First-principles data

According to DFT (PBE), ScN in P63/mmc has a lowest optical-branch frequency at the BZ center (negative for an imaginary mode) of 235.2 cm⁻¹.